Computed values

the Bethe-Salpeter equation (on r2SCAN's bands) run on LiInS₂ (lithium thioindate) [Cmmm] finished: lowest singlet exciton binding energy from the Bethe–Salpeter equation = 0.195 eV, energy spacing from the lowest singlet exciton (S1) to the first nondark one = 0.000 meV
the Bethe-Salpeter equation (on r2SCAN's bands) run on ThNF [P4/nmm] finished: lowest singlet exciton binding energy from the Bethe–Salpeter equation = 0.516 eV, energy of the first bright exciton relative to the lowest singlet exciton = 177 meV, total oscillator strength per unit volume of the lowest-energy bright exciton = 1.03 per nm³, oscillator strength of the first bright exciton along its strongest polarization direction = 1.5 per nm³, singlet–triplet energy gap ΔEST = 76.9 meV
the Bethe-Salpeter equation (on r2SCAN's bands) run on Rb₂NaH₆B [P3m1] finished: lowest singlet exciton binding energy from the Bethe–Salpeter equation = 1.305 eV, energy of the first bright exciton relative to the lowest singlet exciton = 186 meV, total oscillator strength per unit volume of the lowest-energy bright exciton = 4.99 per nm³, oscillator strength of the first bright exciton along its strongest polarization direction = 7.5 per nm³, singlet–triplet energy gap ΔEST = 393.1 meV
the Bethe-Salpeter equation (on r2SCAN's bands) run on InPS4 [I-4], gap: HSE06 finished: lowest singlet exciton binding energy from the Bethe–Salpeter equation = 0.292 eV, energy of the first bright exciton relative to the lowest singlet exciton = 43 meV, total oscillator strength per unit volume of the lowest-energy bright exciton = 1.16 per nm³, oscillator strength of the first bright exciton along its strongest polarization direction = 3.5 per nm³, singlet–triplet energy gap ΔEST = 107.7 meV
the Bethe-Salpeter equation (on r2SCAN's bands) run on SbF₃ (antimony trifluoride) [Pnma] finished: lowest singlet exciton binding energy from the Bethe–Salpeter equation = 1.493 eV, energy of the first bright exciton relative to the lowest singlet exciton = 175 meV, total oscillator strength per unit volume of the lowest-energy bright exciton = 8.51 per nm³, oscillator strength of the first bright exciton along its strongest polarization direction = 25.5 per nm³, singlet–triplet energy gap ΔEST = 1138.3 meV
the Bethe-Salpeter equation (on r2SCAN's bands) run on GeO2 [P-31m], gap: G0W0 finished: lowest singlet exciton binding energy from the Bethe–Salpeter equation = 1.130 eV, energy of the first bright exciton relative to the lowest singlet exciton = 0.000 meV, total oscillator strength per unit volume of the lowest-energy bright exciton = 0.29 per nm³, oscillator strength of the first bright exciton along its strongest polarization direction = 0.4 per nm³, singlet–triplet energy gap ΔEST = 314.6 meV
the Bethe-Salpeter equation (on r2SCAN's bands) run on CaSeO4 [I41/a] finished: lowest singlet exciton binding energy from the Bethe–Salpeter equation = 1.475 eV, energy of the first bright exciton relative to the lowest singlet exciton = 145 meV, total oscillator strength per unit volume of the lowest-energy bright exciton = 0.33 per nm³, oscillator strength of the first bright exciton along its strongest polarization direction = 0.5 per nm³, singlet–triplet energy gap ΔEST = 529.6 meV
the Bethe-Salpeter equation (on r2SCAN's bands) run on NaHS (sodium hydrosulfide) [R3m] finished: lowest singlet exciton binding energy from the Bethe–Salpeter equation = 0.581 eV, energy of the first bright exciton relative to the lowest singlet exciton = 0.000 meV, total oscillator strength per unit volume of the lowest-energy bright exciton = 3.71 per nm³, oscillator strength of the first bright exciton along its strongest polarization direction = 5.6 per nm³
the Bethe-Salpeter equation (on r2SCAN's bands) run on Ag2SiF6 [Fm-3m] finished: lowest singlet exciton binding energy from the Bethe–Salpeter equation = 2.033 eV, energy of the first bright exciton relative to the lowest singlet exciton = 1781 meV, singlet–triplet energy gap ΔEST = 559.6 meV
the Bethe-Salpeter equation (on r2SCAN's bands) run on InNO₂Cl₂ [C2/c] finished: lowest singlet exciton binding energy from the Bethe–Salpeter equation = 2.786 eV, energy of the first bright exciton relative to the lowest singlet = 1645 meV, total oscillator strength per unit volume of the lowest-energy bright exciton = 0.48 per nm³, oscillator strength of the first bright exciton along its strongest polarization direction = 1.5 per nm³, singlet–triplet energy gap ΔEST = 1190.6 meV
the Bethe-Salpeter equation (on r2SCAN's bands) run on Na₂Si₃O₇ (sodium trisilicate) [Cmc2₁], gap: G0W0 finished: lowest singlet exciton binding energy from the Bethe–Salpeter equation = 1.301 eV, energy of the first bright exciton relative to the lowest singlet exciton = 0.000 meV, energy spacing from the lowest singlet exciton (S1) to the first nondark one = 0.000 meV, total oscillator strength per unit volume of the lowest-energy bright exciton = 0.29 per nm³, oscillator strength of the first bright exciton along its strongest polarization direction = 0.9 per nm³, singlet–triplet energy gap ΔEST = 242.3 meV
the Bethe-Salpeter equation (on r2SCAN's bands) run on pseudowollastonite-type strontium germanate, gap: G0W0 finished: lowest singlet exciton binding energy from the Bethe–Salpeter equation = 0.824 eV, energy of the first bright exciton relative to the lowest singlet exciton = 220 meV, energy spacing from the lowest singlet exciton (S1) to the first nondark one = 80 meV, singlet–triplet energy gap ΔEST = 204.6 meV
the Bethe-Salpeter equation (on r2SCAN's bands) run on Cs2S3O6 [C2/c], gap: G0W0 finished: lowest singlet exciton binding energy from the Bethe–Salpeter equation = 2.710 eV, energy of the first bright exciton relative to the lowest singlet exciton = 1606 meV, energy spacing from the lowest singlet exciton (S1) to the first nondark one = 805 meV, total oscillator strength per unit volume of the lowest-energy bright exciton = 0.11 per nm³, oscillator strength of the first bright exciton along its strongest polarization direction = 0.3 per nm³, singlet–triplet energy gap ΔEST = 575.5 meV
the Bethe-Salpeter equation (on r2SCAN's bands) run on MgWO₄ (magnesium tungstate) [C2/m], gap: G0W0 finished: lowest singlet exciton binding energy from the Bethe–Salpeter equation = 1.810 eV, energy of the first bright exciton relative to the lowest singlet exciton = 910 meV, energy spacing from the lowest singlet exciton (S1) to the first nondark one = 35 meV, total oscillator strength per unit volume of the lowest-energy bright exciton = 0.22 per nm³, oscillator strength of the first bright exciton along its strongest polarization direction = 0.6 per nm³, singlet–triplet energy gap ΔEST = 426.4 meV
the Bethe-Salpeter equation (on r2SCAN's bands) run on rock-salt SrSe [Fm-3m] finished: lowest singlet exciton binding energy from the Bethe–Salpeter equation = 0.278 eV, energy of the first bright exciton relative to the lowest singlet exciton = 19 meV, total oscillator strength per unit volume of the lowest-energy bright exciton = 3.94 per nm³, oscillator strength of the first bright exciton along its strongest polarization direction = 3.9 per nm³, singlet–triplet energy gap ΔEST = 60.9 meV
the Bethe-Salpeter equation (on r2SCAN's bands) run on HgSeO₂F [P1̄] finished: lowest singlet exciton binding energy from the Bethe–Salpeter equation = 1.081 eV, energy of the first bright exciton relative to the lowest singlet exciton = 11 meV, total oscillator strength per unit volume of the lowest-energy bright exciton = 3.16 per nm³, oscillator strength of the first bright exciton along its strongest polarization direction = 9.5 per nm³, singlet–triplet energy gap ΔEST = 731.0 meV